Computed values

HfTi5N6 (C2/m) was studied in r²SCAN, where its formation enthalpy equals -1.9 eV per atom.

A neutral tungsten-site vacancy (V(W)) in LiHoW2O8 (C2/c) was studied in r²SCAN (remark: 4f moments left out), where its M_tot(with vacancy) − M_tot(pristine) equals 0.00 μ_B.

Li on Cd's site in Cd4Te3Se (P-43m) was studied in the study of a defect (r2SCAN+rVV10, against HSE06's band edges), where its ΔH_f of the defect at E_F = E_VBM + E_g/2 in its most favorable growth limit equals 0.42 eV.

Within r2SCAN (on a learned potential's structures, which DFT didn't relax again where its forces were small, with any size correction from that potential's own relaxations), Ruddlesden–Popper Ba3Zr2O7 is found to have an E_m(V_O) along the lowest-barrier path of 0.74 eV.

Within r²SCAN, Dy2TeS2 (Immm) is found to have an effective electron mass m_n* in the direction of lowest mass of 0.21 m_e, a heaviest principal electron mass of 1.27 m_e, an energy separation to the next conduction band at the CBM of 0.61 eV, a smallest splitting between the lowest and next conduction bands near the conduction band minimum of 0.46 eV, an absolute CBM offset between spin channels of 0.00 eV and a lowest hole effective mass in any crystal direction of 0.26 m_e.

Within r²SCAN, Y3Ga4 (Immm) is found to have a shear modulus of 54 GPa and a modulus of elasticity of 130 GPa.

Within HSE06, La2O(CN2)2 (C2/c) is found to have a calculated E_g of 4.5 eV.

Within r2SCAN+rVV10, a (100)-oriented surface of BeCdGe2P4 (I-4) is found to have an electron affinity (semilocal DFT) of 4.07 eV and a semi-local DFT ionization potential (IP) of 5.32 eV.

Within HSE06, Zn5Te4Se (I-4) is found to have a calculated E_g of 2.3 eV.

TmPt8 (I4/mmm) was studied in r²SCAN, where its formation enthalpy equals -0.5 eV per atom.

Within r2SCAN+rVV10, Sb3AsTe3 (R3m) is found to have a ρ of 6.44 g/cm3, an E_compound − E_competing phases of 27 meV atom⁻¹, a cohesive energy of the solid of 2.78 eV per atom and a N(E_F) of 0.04 per eV per atom.

Within r²SCAN, LuZnGe2 (P4/mmm) is found to have a shear modulus of 32 GPa and a modulus of elasticity of 86 GPa.

Cs2Sn(NH2)6 (P-3) was studied in the RPA on parting layers (on PBEsol's orbitals, with r2SCAN+rVV10's spacing and relaxation), where its RPA exfoliation energy equals 13.8 meV/Å^2.

Th2Au2Hg (P4/mbm) was studied in r²SCAN, where its mean atomic volume equals 25 A^3/atom.

Within r2SCAN+rVV10, NaCd2In6 (P42/mnm) is found to have an incompressibility of 42 GPa.

Within r2SCAN+rVV10, a (0001)-oriented surface of brucite MDH is found to have an E_vac − E_VBM of 4.7 eV.

Within HSE06, marcasite-type osmium ditelluride is found to have a calculated E_g of 1.1 eV.

ZrCo4Al (F-43m) (without spin polarization) was studied in r²SCAN, where its mean atomic volume equals 12 A^3/atom.

Within the study of a defect (r2SCAN, against HSE06's band edges), an iron substitutional (Fe(Ge)) in germanium (Ge) is found to have a ΔH_f of the defect at E_F = E_VBM + E_g/2 in its most favorable growth limit of 1.95 eV.

Within r2SCAN+rVV10, GaSbO4 (Cmmm) is found to have a mean atomic volume of 11 A^3/atom.

A (10-11)-oriented surface of ThAu2 (P6/mmm) was studied in r2SCAN+rVV10, where its work function equals 3.7 eV.

Within r²SCAN, the (001) surface of Ti3PdO (I4/mcm) is found to have a γ_surf of 1.8 J/m².

Within r2SCAN+U, NaNd3MnTi3O12 (P1) is found to have a Gibbs free energy of OH adsorption of -0.79 eV, a η_OER of 1.20 V, a reaction Gibbs energy ΔG of the OH-to-O step of 0.90 eV and an abs(ΔG_O* − ΔG_OH* − 1.6 eV) of 0.70 eV.

YRu2P2 (I4/mmm) was studied in r²SCAN, where its shear modulus equals 107 GPa and its modulus of elasticity equals 267 GPa.

Ti4Ge3Si (P21/m) was studied in PBEsol, where its calculated E_g equals 0.0 eV.

Within r2SCAN+U, Sr7Cu16GaO24 (P1) is found to have a net magnetic moment μ of 0.0 μB/atom.

A (31-1)-oriented surface of Fe3Ir2 (C2/m) was studied in r²SCAN, where its γ_surf equals 2.4 J/m².

Within r²SCAN, Ba8Sr2PdAu3O16 (P-4m2) (remark: the magnetic order is undecided) is found to have a net magnetic moment μ of 0.0 μB/atom.

A neutral nitrogen-site vacancy (V(N)) in YZr4N4 (C2/m) (N-rich conditions) was studied in r²SCAN, where its formation energy E_f equals 4.0 eV.

Ra11Sb10 (Immm) was studied in r2SCAN+rVV10, where its incompressibility equals 29 GPa.

Zr5Ge2 (C2/c) was studied in r²SCAN, where its r²SCAN adsorption energy of H equals -1.23 eV.

Within an optimally tuned hybrid (PBE-based), BiZrO4 (P-1) is found to have a tuned percentage of short-range HF exchange of 22.9 % and a Wannier function spread (tuning orbital) of 1.11 Å².